| Compound | Space group | Case | Method | Remark | Result |
|---|---|---|---|---|---|
| rhombohedral Ba3UAgS6 | R-3c, No. 167 | protactinium at the uranium position, 1/4 substitution | SevenNet-0 (machine-learned potential) | - | substitution energy -0.85 eV |
| tetragonal ordered Hf0.2Zr0.8Zn | P4/mmm, No. 123 | - | DFT-r2SCAN | - | volume 18.2 Å³/atom |
| YFeIn5 | Pmmm | - | DFT-PBEsol | - | density of states within about 0.4 eV of the Fermi level 0.468 states/eV per atom; largest spin moment on one atom 1.820 μB |
| rhombohedral MgCd3Te3Se | R3m, No. 160 | - | MACE-MPA-0+D3(BJ) (machine-learned potential) | - | transverse speed of sound in a polycrystal 1.465 km/s; elastic Debye temperature 153.6 K |
| orthorhombic In3Al2P2As3 | Imm2, No. 44 | - | DFT-r2SCAN | - | mean electron effective mass 0.09 m_e |
| tetragonal Ta3Ni2 | I4/mmm, No. 139 | (110) face, 6.7 Å thick film | PBEsol+DMFT | - | largest lasting moment of a d shell in the paramagnet 0.083 μB; largest instantaneous moment of a d shell 1.051 μB; mass enhancement of the quasiparticles 1.086 |
| orthorhombic Rh5Si3 | Pbam, No. 55 | - | DFT-r2SCAN | - | volume 13.2 Å³/atom |
| orthorhombic Co5NiPt2 | Amm2, No. 38 | - | MACE-MPA-0 (machine-learned potential) | - | energy of mixing from Co5Pt3 and Co5Ni3 in the Cmmm structure 4.207 meV/atom |
| NiRh2S4 | Fd-3m | - | DFT (LDA) | - | volume 15.4 Å³/atom |
| Mg2ZnAl3Sb3Te3 | Cm | - | DFT-r2SCAN | - | energy of mixing from ZnAlSbTe and MgAlSbTe in the R3m structure 2.452 meV/atom |
| WMoSi2 | P4mm | (110) surface, 8.9 Å film | DFT-PBEsol | - | work function 4.56 eV |
| Rb2CuTaSe4 | Fddd | (010) surface, 6.9 Å film | HISS | - | calculated smallest direct gap 3.290 eV |
| cubic NbRhCoGa | F-43m, No. 216 | zinc at the gallium position, 1/8 substitution | DFT-r2SCAN | - | substitution energy 0.54 eV |
| monoclinic ordered Cd0.8Zn0.2Te | Cm, No. 8 | (010) face, 6.8 Å thick film | DFT-HSE06 | - | electron affinity 3.43 eV |
| orthorhombic LaGa4Al | Cmcm, No. 63 | - | SG4 | - | calculated band gap 0.00 eV |
| triclinic ordered Sn0.4375Ge0.3125Si0.25 | P1, No. 1 | neutral tin-on-germanium antisite defect (next to 1 Ge and 3 Sn), 32-atom supercell, referenced to the pure elements | DFT-r2SCAN | doubtful: it includes the strain energy of another functional's geometry | formation energy 0.23 eV |